Computed values

With ωB97M(2) with measured sublimation enthalpies and rev-vdW-DF2's formation energy of the solid, we obtain for the reaction Ni(CH2CHCH2)Cp(g) + 4 SiH3Cl(g) → NiSi2(s) + CpH(g) + CH3CHCH2(g) + 2 SiCl2(g) + 5 H2(g) (remark: the same calculation in ωB97M-V missed its lab check) a reaction enthalpy at 298 K of 1.92 eV.
With PBE0-D3(BJ)//ωB97X-D3(BJ), we obtain for gaseous HiPr-fmd (name: N,N'-diisopropylformamidine) a vertical ionization energy of 8.01 eV and an adiabatic ionization energy of 7.70 eV.
With DD-r2SCAN, we obtain for the fluorine-fluorine pair (F_i–F_C) in 4H-CSi (lowest-energy configuration for each charge state) (remark: not checked against measurements) a lowest principal value of the elastic dipole (positive if it expands the crystal) (charge +1, Fermi level at the valence band top) of 10.5 eV, a middle principal value of the elastic dipole (positive if it expands the crystal) (charge +1, Fermi level at the valence band top) of 13.4 eV and a highest principal value of the elastic dipole (positive if it expands the crystal) (charge +1, Fermi level at the valence band top) of 23.6 eV.
Calculations on RuO4 adsorbed on a full inhibitor layer of trimethoxy(phenyl)silane (bound by SiPh(OMe)3 + H* → SiC8H11O2* + CH4O; 2.1 per nm²) on a-SiO2 with a surface OH coverage of 4.1 per nm² (supercell area of 1.45 nm²) with transition-state theory on r2SCAN+rVV10 (remark: not checked against measurements; one patch of a glass that a learned potential made; the slab has a lower form; with estimated vibrations) yield a Arrhenius activation energy of molecular desorption (250 °C) of 0.42 eV, a log10 of the prefactor of molecular desorption in s⁻¹ (250 °C) of 15.4, a log10 of the rate constant of molecular desorption in s⁻¹ (150 °C) of 10.4, a log10 of the rate constant of molecular desorption in s⁻¹ (250 °C) of 11.4 and a log10 of the rate constant of molecular desorption in s⁻¹ (350 °C) of 12.0.
With HSE06 (relaxed in HSE06) + transition-state theory with r2SCAN prefactors, we obtain for the V_O+H complex in a-InZnO with In:Zn = 1:5 (site mean) (remark: a learned potential made the glass; not checked against measurements) a log10 of the lowest-barrier hop's rate per second (charge +1, H moves among the metals, at 100 °C) of -3.5, a log10 of the lowest-barrier hop's rate per second (charge +1, H moves among the metals, at 250 °C) of 1.3 and a log10 of the lowest-barrier hop's rate per second (charge +1, H moves among the metals, at 400 °C) of 4.0.
Calculations on an In atom (bonded to 5 O; 3.47 Å from the defect) at an O vacancy (charge +2; the missing O was bonded to 3 In; nearest metals In at 2.3 Å, In at 2.5 Å, In at 3.0 Å, In at 3.2 Å and In at 3.5 Å) in amorphous multicomponent oxide with In, Ga and Zn cations in a mole ratio of 10:1:1 with r²SCAN (remark: not checked against measurements; a learned potential made the glass; without the cell's charged background, about 0.2 eV higher per unit of positive charge; with the core hole its sign may differ) yield an initial-state In 1s binding-energy shift (relative to its element's mean in the defect-free film) of 0.15 eV and an initial-state In 1s binding-energy shift (relative to the same atom without the defect) of 0.08 eV.
With r2SCAN with HSE06 band edges, we obtain for a copper-for-hafnium substitution in HfO4Zr (space group P-1) (chemically ordered alloy, elemental reservoirs (Δμi = 0 for all species)) (remark: not checked against measurements) a formation energy with Fermi level in mid gap of 9.77 eV and a most stable charge with Fermi level in mid gap of -2 e.
Calculations on the H⁻ + As channel in DEA to gaseous AsH with CCSD(T)//ωB97X-D3(BJ) (remark: not checked against measurements) yield a thermochemical threshold energy at 0 K of 1.96 eV.